Simulation summary

crystal & space group & system & method & remark & result \\
\hline
wolframite-type InVO4 & P2/c & Ti substituting for In, 1 in 4 & GAM & - & total spin moment per cell 1 μ_B; largest local magnetic moment (spin contribution) 0.858 μ_B \\
WIr2Al & P4/mmm & - & MS-PBEl & - & N(E) within ~0.4 eV of E_F 0.282 states/eV per atom \\
Rb2NiF5 & P4/mmm & - & DFT-PBEsol & - & N(E) within ~0.4 eV of E_F 0.215 states/eV per atom; spin polarization ratio near the Fermi energy 8.02 %; largest local magnetic moment (spin contribution) 0.073 μ_B \\
SrAg2GaSn & I4mm & Zn substituting for Ag, 1 in 10 & DFT (r2SCAN) & - & lattice parameter along the a axis 4.637 angstrom; cell length c 10.93 angstrom; ⟨d⟩ from the doped site to its 4 NNs 2.653 angstrom; relative variation of the volume per atom -0.588 % \\
ordered SrTe1.5Se1.5 & Cm & - & B3LYP & doubtful: it includes the strain energy of another functional's geometry & alloy formation enthalpy from the P-421m parent compounds SrTe3 and SrSe3 -28.62 meV atom⁻¹ \\
LaAgIn5 & P4/mmm & point defect La_Ag^{×}, 28-atom supercell, elemental reference states & DFT (r2SCAN) & - & E_form 1.71 eV \\
RbNaPb2As2 & P3m1 & Sb substituting for Pb (site 2 of 2), 1 in 8 & DFT (r2SCAN) & doubtful & substitution energy 0.57 eV \\
ordered Ge0.25Si0.75 & P3m1 & point defect V_Si^{×} (site 3 of 6), 32-site supercell, μ_Ge at the Ge-rich limit & AM05 & doubtful: it includes the strain energy of another functional's geometry & E_form 3.26 eV \\